Calculated properties

ordered Ge0.5Si0.5O2 [Cmmm, no. 65], at 2 GPa; PBE; V/N: 8.8 Å^3/atom
lanthanum scandate [P3m1, no. 156]; revTPSS (remark: doubtful: it includes the strain energy of another functional's geometry); E_f: -3.35 eV per atom